First-principles data

SrMnGe [P4/nmm, No. 129]
functional: DFT-r2SCAN
density: 4.94 g/cm³
energy above competing phases: -68 meV/atom
cohesive energy: 3.54 eV/atom

NaAlSe₂ [I4/mcm, No. 140]
functional: DFT-r2SCAN
density: 3.73 g/cm³
energy above competing phases: 24 meV/atom
cohesive energy: 3.64 eV/atom

beta-NiZn [Pm-3m, No. 221]
functional: r2SCAN+rVV10
density: 9.01 g/cm³
cohesive energy: 3.54 eV/atom
states at Fermi level: 0.393 per eV per atom

ordered Ta₀.₂₅Nb₀.₇₅ [Pm-3n, No. 223]
functional: DFT-r2SCAN
density: 10.31 g/cm³
cohesive energy: 6.75 eV/atom
states at Fermi level: 0.993 per eV per atom

Rb2Ti2O5 [C2/m]
functional: DFT-r2SCAN
density: 3.85 g/cm³
energy above competing phases: -12 meV/atom
cohesive energy: 5.69 eV/atom

Mo3Ir [Pm-3n]
functional: DFT-r2SCAN
density: 13.01 g/cm³
cohesive energy: 6.10 eV/atom
states at Fermi level: 1.099 per eV per atom

BiAlO₃ [Pcca, No. 54]
functional: r2SCAN+rVV10
density: 7.15 g/cm³
energy above competing phases: 48 meV/atom
cohesive energy: 5.27 eV/atom
lab value: BiAlO3 (perovskite, R3c): density 8.201 g/cm³ (from unit-cell volume)

TiTa8 [I4/mmm]
functional: DFT-r2SCAN
density: 15.38 g/cm³
energy above competing phases: 38 meV/atom
cohesive energy: 7.56 eV/atom
states at Fermi level: 1.42 per eV per atom

Sc₃Zr₂Si₃ [P6₃/mcm, No. 193]
functional: DFT-r2SCAN
density: 4.24 g/cm³
energy above competing phases: 50 meV/atom
cohesive energy: 5.48 eV/atom
states at Fermi level: 0.84 per eV per atom

ThMn₂Si₂ [I4/mmm, No. 139]
functional: DFT-r2SCAN
density: 7.49 g/cm³
energy above competing phases: -104 meV/atom
cohesive energy: 4.98 eV/atom
states at Fermi level: 0.36 per eV per atom

Ag₈In₈Te₁₅Cl [C2, No. 5]
functional: HSEsol
density: 5.85 g/cm³
energy above competing phases: 50 meV/atom

Hf₂SnSb₃ [Pmn2₁, No. 31]
functional: r2SCAN+rVV10
density: 9.95 g/cm³
energy above competing phases: -2 meV/atom
cohesive energy: 4.67 eV/atom
states at Fermi level: 0.26 per eV per atom

ErBiTe₃ [R3m, No. 160]
functional: r2SCAN+rVV10
density: 7.41 g/cm³
energy above competing phases: 24 meV/atom

YNbO₂(SeO₃)₂ [Cmce, No. 64]
functional: DFT-r2SCAN
density: 4.77 g/cm³
energy above competing phases: -15 meV/atom
cohesive energy: 5.33 eV/atom

BiCo₂O₆ [P-31m, No. 162]
functional: r2SCAN+rVV10
density: 7.54 g/cm³
energy above competing phases: 5 meV/atom
cohesive energy: 4.46 eV/atom
states at Fermi level: 0.56 per eV per atom

GeSiTe3 [P21/c]
functional: r2SCAN+rVV10
density: 4.89 g/cm³
energy above competing phases: 75 meV/atom
cohesive energy: 3.28 eV/atom